Calculated properties

[DFT-LDA] CdCu2Hg2Te5 (R3m) (remark: doubtful: it includes the strain energy of another functional's geometry): E_f = -0.1 eV atom⁻¹
[GFN1-xTB (tight binding)] B3 BeTe, uniaxial [001] strain of +1%, laterally clamped: strain energy per atom = 0.954 meV atom⁻¹, σ (uniaxial, tension positive) = 1.410 GPa
[HSE06 hybrid DFT] K2RbSc3Te6 (Cm) (remark: doubtful: it includes the strain energy of another functional's geometry): energy of mixing ΔE_mix (reference states: RbScTe2 and KScTe2, both in space group R3m) = 2.000 meV atom⁻¹
[r²SCAN+SOC] HfYB4 (Pmmm): density of electronic states g(E) within roughly 0.2 eV on either side of the Fermi level = 0.189 states/eV per atom
[r²SCAN+D3(BJ)] Hf4Se4Te3S (P3m1): theoretical density = 7.317 g/cm^3, mean NN distance = 2.677 Å, lattice parameter a = 7.632 Å, lattice parameter c = 6.500 Å, mean separation ⟨d⟩ between tellurium and its 3 closest neighbors = 2.881 Å, mean separation ⟨d⟩ between sulfur and its 3 closest neighbors = 2.545 Å
[DFT (PBEsol)] Ag2Au5Cd (Immm): density of electronic states g(E) within roughly 0.4 eV on either side of the Fermi level = 0.293 states/eV per atom, highest Γ-point phonon frequency of the simulation cell = 165.8 cm^-1, energy of mixing ΔE_mix (reference states: Au3Ag and Cd3Ag, both in space group Cmmm) = -61.64 meV atom⁻¹
[DFT (PBEsol)] AgAu2Mg2ZnZr2 (P-4m2): volume per atom = 18 Å³ per atom
[PBEsol0+SOC] In3GaAlN5 (R3m): calculated direct gap Eg,dir = 1.871 eV